At the GFN1-xTB (tight binding) level, Ga5AlP4As2 [P3m1] (remark: without LO-TO splitting) shows a highest Γ-point phonon frequency of 385 cm-1. At the hybrid DFT (HSE06) level, orthorhombic NbZrTa$_{2}$N$_{4}$ [No. 25] shows a calculated band gap of 0.00 eV. At the mTASK level, tetragonal TiPt$_{6}$Pd [No. 123] shows a near-Fermi-level density of states (DOS, window half-width ≈ 0.2 eV) of 0.801 states/eV per atom. At the r2SCAN+rVV10 level, trigonal Co$_{2}$AgAl [No. 156] (-1% uniaxial strain along [1-100]) shows a total magnetic moment per atom of 0.91 μ_B/atom. At the GFN1-xTB (tight binding) level, trigonal WMo$_{2}$S$_{5}$Te [No. 156] (+1% biaxial strain in the (0001) plane, other dimensions held) (remark: doubtful: it relaxed to a cell whose proportions differ from the given one's by over 8%; without LO-TO splitting) shows a highest Γ-point phonon frequency of 438 cm-1. According to DFT (PBEsol), monoclinic Os$_{2}$O$_{5}$ [No. 12] has a lowest q = 0 optical phonon frequency ν$_{opt}$ (minus sign if imaginary) of 135.2 cm-1. According to PET-OMat-S+D3(BJ) (machine-learned potential), rhombohedral AlB$_{4}$N$_{5}$ [No. 160] (+0.5% biaxial strain in the (0001) plane) has an isotropic average of the lattice thermal conductivity tensor at 300 K of 180.2 W/mK, a κ$_{lat}$ ⊥ c at 300 K of 233.4 W/mK and a mean phonon thermal conductivity κ$_{ph}$ at 300 K, excluding phonon-isotope scattering of 217.3 W/mK. According to DFT (PBEsol), Fe8B3C [P422] has an elastic stiffness coefficient c$_{13}$ of 147.8 GPa, an elastic stiffness coefficient c$_{33}$ of 402.7 GPa, an elastic stiffness coefficient c$_{44}$ of 144.2 GPa, a maximum atom-resolved spin moment of 1.723 μ_B, a Poisson's ratio (Voigt–Reuss–Hill average) of 0.260 and a polycrystalline longitudinal elastic wave velocity v$_{l}$ of 7.510 km/s. At the HSE06+D3(BJ) level, trigonal Zr$_{3}$S$_{5}$Te [No. 156] (at 1.5 GPa) shows a calculated band gap of 0.00 eV. According to GFN1-xTB (tight binding), zinc-blende BP (-3.6% biaxial strain in the (111) plane) has an E$_{strain}$ of 43.52 meV atom⁻¹ and a ⟨σ$_{∥}$⟩ (tension positive) of -17.28 GPa. According to DFT (PBEsol), orthorhombic Cu$_{2}$GeTe$_{3}$ [No. 44] (+2% biaxial strain in the (010) plane) has a calculated band gap of 0.00 eV. At the DFT (r2SCAN) level, BN [F-43m] (+1% uniaxial strain along [001]) shows a crystallographic density D$_{x}$ of 3.482 g/cm3, a mean NN distance of 1.567 Å, a minimum distance from B to its nearest neighbors of 1.567 Å, a distance from B to its farthest first-shell neighbor of 1.567 Å and a ⟨ε$_{⊥}$⟩ of -0.169 %. As measured, unstrained BN (cubic (zincblende), F-43m) has a density of 3.5 g/cm³ (X-ray lattice constant). At the DFT (PBEsol) level, C38-type MnAlGe (-1% biaxial strain in the (110) plane) (remark: without LO-TO splitting) shows a highest Γ-point phonon frequency of 349 cm-1. According to DFT (PBEsol), cubic ZnSe has a highest Γ-point phonon frequency of the simulation cell of 215.3 cm-1. According to DFT (PBEsol), Ir2CoCuAl4 [C222] has an enthalpy of formation of -0.59 eV/atom. According to DFT (PBEsol), LuWN3 [R3c] has an incompressibility of 193 GPa. According to vdW-DF3-opt1, rhombohedral GeSi$_{3}$ [No. 160] (+1.6% biaxial strain in the (0001) plane) has a volume per atom of 21.3 Å³/atom. According to B3LYP, MgK2ZnF6 [Fm-3m] has a calculated band gap of 8.26 eV. According to DFT-LDA, ScGe2NbO8 [I-4m2] has a volume per atom of 11.2 Å³/atom. At the DFT (r2SCAN) level, rhombohedral Y$_{6}$MoO$_{12}$ [No. 148] (-1.5% uniaxial strain along [11-20]) shows a static relative permittivity of 26.4. At the r2SCAN+SOC level, monoclinic HfTi$_{5}$Mo$_{2}$Ga$_{4}$ [No. 12] (+2.4% biaxial strain in the (001) plane) shows a volume per atom of 16.6 Å³/atom. At the DSH level, orthorhombic LaY$_{3}$Se$_{6}$ [No. 43] shows a calculated band gap of 2.68 eV. According to PBEsol+DMFT, TiAgGa2 [P4/mmm] has a max. long-lived d moment (PM state) of 0.168 μ_B, a max. d-shell μ$_{inst}$ of 1.665 μ_B and a quasiparticle mass enhancement of 1.178. According to DFT (PBEsol), monoclinic MnRh$_{2}$ [No. 12] (on the lattice of MnPd2) has a near-Fermi-level density of states (DOS, window half-width ≈ 0.2 eV) of 1.369 states/eV per atom, a spin polarization around the Fermi energy of 41.29 % and a maximum atom-resolved spin moment of 3.361 μ_B. According to PBEsol+D3, monoclinic K$_{4}$H$_{2}$ClBr [No. 10] (+1.5% biaxial strain in the (001) plane) has a lowest q = 0 optical phonon frequency ν$_{opt}$ (minus sign if imaginary) of 49.09 cm-1. At the hybrid DFT (HSE06) level, monoclinic Ag$_{4}$HfTe$_{3}$S [No. 8] shows a first-shell ⟨d⟩ at the Hf site of 2.398 Å. According to GW (G0W0@HSE06), cubic NaAg$_{3}$ZrSe$_{4}$ [No. 215] has a calculated band gap of 2.45 eV. According to DFT (PBEsol), monoclinic Li$_{2}$MgTiSe$_{4}$ [No. 10] has an incompressibility of 49 GPa. According to HSEsol, orthorhombic Zn$_{2}$N [No. 58] has a near-Fermi-level density of states (DOS, window half-width ≈ 0.2 eV) of 0.322 states/eV per atom. According to DFT-LDA, monoclinic Sn$_{2}$TiSe$_{4}$Te$_{2}$ [No. 12] (remark: without LO-TO splitting) has a highest Γ-point phonon frequency of 251 cm-1. At the DFT (PBEsol) level, orthorhombic Sr$_{2}$Mg$_{4}$Bi$_{3}$Sb [No. 38] shows a volume per atom of 29.8 Å³/atom. According to HSEsol, orthorhombic V$_{5}$W$_{3}$ [No. 65] (on the lattice of Ta5W3) has a calculated band gap of 0.00 eV.